With r²SCAN, we obtain for Mo3Co2N [P4132] a mass per unit volume of 9.54 g/cm³, a decomposition energy ΔEd (compound minus competing phases) of 35 meV atom⁻¹, an E_coh per atom of 5.34 eV atom⁻¹ and a density of states at the Fermi level of 0.73 per eV per atom.
Calculations on rhombohedral Pt₂RbSe₃ [R3̄m, no. 166] with r²SCAN yield a mass per unit volume of 7.26 g/cm³, a decomposition energy ΔEd (compound minus competing phases) of -49 meV atom⁻¹ and an E_coh per atom of 4.05 eV atom⁻¹.